{"compound": "PtS5Se5Sn4", "space_group": "Cm", "system": "2D form, 1 ML", "method": "rev-vdW-DF2", "remark": "doubtful", "electron affinity [eV]": 5.23}
{"compound": "Al4Ga3Hf3Tl2", "space_group": "F222", "method": "r²SCAN", "mean separation ⟨d⟩ between thallium and its 12 closest neighbors [angstrom]": 2.987}
{"compound": "AgCo4MnSe8", "space_group": "F-43m", "method": "r²SCAN", "formation enthalpy [eV/atom]": -0.41}
{"compound": "Br6HfLi2", "space_group": "P-31m", "system": "neutral Li vacancy, 27-site supercell, all Δμ = 0 relative to the elemental phases", "method": "HSE06+D3(BJ)", "remark": "doubtful: it includes the strain energy of another functional's geometry", "formation enthalpy [eV]": 4.90}
{"compound": "bct elemental tin", "space_group": "I4/mmm", "system": "(001) face, 16.9-Å-thick slab", "method": "HSE", "DOS within ~0.2 eV of E_F [states/eV per atom]": 0.427}
{"compound": "Li5CuO4", "space_group": "P-1", "system": "(100) surface, 6.6 Å film", "method": "GGA-PBEsol", "ionization potential [eV]": 4.22}
{"compound": "ordered Mg0.2Cd0.8S0.6Te0.2Se0.2", "space_group": "Pm", "method": "r²SCAN", "formation enthalpy [eV/atom]": -0.84}
{"compound": "C2HfTa", "space_group": "P4/nmm", "system": "(100) face, 9.6-Å-thick slab", "method": "HSE", "DOS within ~0.2 eV of E_F [states/eV per atom]": 0.298}